tetragonal ordered Mg₀.₅Cd₀.₅Te [I-42d] | r2SCAN+D3(BJ)+SOC | volume 34 A^3/atom
monoclinic HfZr₅C₃O₂ [Cm] | DFT-r2SCAN | volume 14 A^3/atom
monoclinic Ba₂Ag₂Al₂Ga₃Sn [C2] | SevenNet-l3i5 (machine-learned potential) | volume 25 A^3/atom
NiCu2Al2 [Cm] | DFT-r2SCAN | volume 12 A^3/atom
Sr2CaAu2 [P4/mbm] | MACE-MPA-0 (machine-learned potential) | volume 31 A^3/atom
monoclinic Li₄Zn₂SiGeS₈ [C2] | DFT (LDA) | volume 19 A^3/atom
triclinic Be₂AlGaSi₂N₆ [P1] | DFT-PBEsol | volume 9 A^3/atom
tetragonal AgCo₃CuAl₃ [P4mm] | DFT-r2SCAN | volume 13 A^3/atom
orthorhombic Cs₃RbPd₂H₄ [Amm2] | DFT-PBEsol | volume 25 A^3/atom
H3CdSI3 [P1] | PET-OMAD-S+D3(BJ) (machine-learned potential) | volume 26 A^3/atom
tetragonal UIr₂Ge₂ [P4/nmm] | PET-OMat-S (machine-learned potential) (remark: not the ground state) | volume 18 A^3/atom
Au2LiPO4 [I-4] | MACE-MPA-0 (machine-learned potential) | volume 13 A^3/atom